Calculated properties

PBEsol gives Ga2AlInAs2Sb2 (space group Pm) (2 + 2 superlattice) an energy of formation of -0.2 eV per atom.
PET-MAD-S 1.6+D3(BJ) (machine-learned potential) predicts that a sheet of MoSeTe (bilayer, 180° twist, Se on top of Mo) has a binding energy of the two layers of 0.439 J/m².
LDA gives a sheet of NiPtSe₂ (bilayer, 180° twist, Se on top of Ni) a density of states within about 0.2 eV of the Fermi level of 0.616 states/eV per atom.
LDA gives a sheet of NbS₂ (niobium disulfide) (double layer, 180° relative rotation, S facing a hollow of the other layer) a density of states within about 0.2 eV of the Fermi level of 0.817 states/eV per atom.
PET-OMat-S (machine-learned potential) gives Ni₆MoNb (space group P2₁/m) (2/2 SL) a shear modulus (Hill average) of 88.33 GPa, a Young's modulus (Hill average) of 233.6 GPa, a Poisson's ratio (Hill average) of 0.322, a longitudinal speed of sound in a polycrystal of 6.017 km/s, a transverse speed of sound in a polycrystal of 3.082 km/s and an elastic Debye temperature of 448.0 K.
r2SCAN predicts that HfSnO4 (space group P21/c) has a mean distance from Hf to its 6 nearest neighbours of 2.080 Å.
MACE-MPA-0 (machine-learned potential) gives Al₂GaIn₃Sb₆ (space group P-4m2) an energy of formation of -0.1 eV per atom.
r²SCAN+rVV10 gives VTi₂ZrSi₂Ge₂ (space group Pmm2) (1/1 SL) a density of states within about 0.4 eV of the Fermi level of 0.541 states/eV per atom.
PET-MAD-S 1.6 (machine-learned potential) gives GaV₂P (space group P6₃/mmc) an elastic constant C44 of 135.9 GPa and a highest zone-centre vibration of the computed cell of 470.4 cm⁻¹.
LDA gives GaAlV₂Sc₂As₂ (space group P2₁) (2/2 SL) a density of states within about 0.4 eV of the Fermi level of 0.658 states/eV per atom.
LDA predicts that RuZrPb₂O₆ (space group R3m) has a density of states within about 0.4 eV of the Fermi level of 0.356 states/eV per atom, a spin polarisation near the Fermi level of -44.27 % and a largest spin moment on one atom of 1.311 μB.
PBE gives NiPtSiGe (space group P2₁) (2/2 SL) a density of states within about 0.4 eV of the Fermi level of 0.313 states/eV per atom.
r2SCAN predicts that NbZrCaBaO₆ (space group Cm) (1/1 SL) has a density of 5.464 g/cm³, a mean distance to the nearest neighbour of 2.151 Å, a lattice constant a of 5.846 Å, a lattice constant b of 5.783 Å, a lattice constant c of 8.226 Å and a β of the conventional cell of 90.25 °.
PBE gives GaAlNb₄C₂ (space group P-3m1) (2/2 SL) a density of 7.015 g/cm³, a mean distance to the nearest neighbour of 2.351 Å, a lattice constant a of 3.125 Å, a lattice constant c of 27.57 Å, a mean distance from Ga to its 12 nearest neighbours of 2.983 Å and a mean distance from Al to its 12 nearest neighbours of 3.000 Å.
PBE gives Hg₂PbZnS₂Te₂ (space group P3m1) (1/1 SL) an energy of formation of -0.2 eV per atom.
LDA (VWN) gives a sheet of C (carbon) (2L, θ = 0°, C-over-hollow registry) a theoretical band gap of 0.0 eV.
PBE gives Y₃Si₂F (space group P-4m2) an energy of formation of -1.2 eV per atom.
PBE+D3 gives a sheet of In₂S₃ (indium sulfide) (2L, θ = 180°, S atop S) an ionization potential of 6.8 eV.
PBE+D3(BJ) gives ZrHfS₂TeSe (space group Pm) (1/1 SL) an energy of formation of -1.4 eV per atom.
LDA predicts that NiCoGe₄ (space group R-3m) (remark: doubtful: it includes the strain energy of another functional's geometry) has an energy of formation of -0.3 eV per atom.
PBE gives Na₂Cs₂TeS (space group P4mm) (1/1 SL) a density of 3.607 g/cm³, a mean distance to the nearest neighbour of 3.229 Å, a lattice constant a of 5.085 Å, a lattice constant c of 8.393 Å, a mean distance from Te to its 4 nearest neighbours of 3.136 Å and a mean distance from S to its 4 nearest neighbours of 2.947 Å.
PBEsol predicts that SnPbSTe (space group R3m) has a theoretical band gap of 0.2 eV.
PBEsol gives BaSrAl8 (space group P4/nmm) (2 + 2 superlattice) a volume of 22 Å³ per atom.
PBE+D3(BJ) predicts that a sheet of TaS2 (two layers, turned 180°, S over S) has a lattice constant a of 3.306 Å, a mean distance to the nearest neighbour of 2.469 Å, a height between the outermost atoms of 9.632 Å and a spacing of the two layers' centres of 6.493 Å.